HSE06 run on SnGa2MgN4 [Pc, no. 7], temperature: 300, grain: 20 finished: HSE06 lattice thermal conductivity κ_lat in the c direction at 300 K from the phonon Boltzmann equation = 63.76 W m-1 K-1
HSE06 run on SnAlAgS4 [I-4, no. 82], temperature: 300 finished: HSE06 lattice thermal conductivity κ_lat in the c direction at 300 K from the phonon Boltzmann equation = 2.46 W m-1 K-1
HSE06 run on pyrochlore Sn2La2O7, temperature: 300 finished: HSE06 lattice thermal conductivity κ_lat in the c direction at 300 K from the phonon Boltzmann equation = 6.53 W m-1 K-1
HSE06 run on CuZn2GaTe4 [I-42m], temperature: 300 finished: HSE06 lattice thermal conductivity κ_lat in the c direction at 300 K from the phonon Boltzmann equation = 10.98 W m-1 K-1
HSE06 run on MgAg2SiTe4 [I-42m, no. 121], temperature: 300 finished: HSE06 lattice thermal conductivity κ_lat in the c direction at 300 K from the phonon Boltzmann equation = 1.18 W m-1 K-1
HSE06 run on AlTb3S6 [Cmc2_1, no. 36], temperature: 300 finished: HSE06 lattice thermal conductivity κ_lat in the c direction at 300 K from the phonon Boltzmann equation = 3.53 W m-1 K-1
HSE06 run on CdCu2SiSe3S [Pmn2_1, no. 31], temperature: 300 finished: HSE06 lattice thermal conductivity κ_lat in the c direction at 300 K from the phonon Boltzmann equation = 3.24 W m-1 K-1
HSE06+D3 run on Tl2Te3O7 [P-1], temperature: 300 finished: HSE06 lattice thermal conductivity κ_lat in the c direction at 300 K from the phonon Boltzmann equation = 0.70 W m-1 K-1
HSE06 run on zinc blende ZnS [F-43m, no. 216], temperature: 300, grain: 20 finished: HSE06 lattice thermal conductivity κ_lat in the c direction at 300 K from the phonon Boltzmann equation = 35.35 W m-1 K-1 [lab value: thermal conductivity = 27 W/(m K) (m-ZnS grade)]
HSE06+D3 run on Sb2Te2S [R-3m, no. 166], temperature: 300 finished: HSE06 lattice thermal conductivity κ_lat in the c direction at 300 K from the phonon Boltzmann equation = 1.11 W m-1 K-1
HSE06 run on SnCu2BaSe4 [Ama2, no. 40], temperature: 300 finished: HSE06 lattice thermal conductivity κ_lat in the c direction at 300 K from the phonon Boltzmann equation = 1.30 W m-1 K-1
HSE06 run on OsSr2H6 [Fm-3m, no. 225], temperature: 300 finished: HSE06 lattice thermal conductivity κ_lat in the c direction at 300 K from the phonon Boltzmann equation = 12.74 W m-1 K-1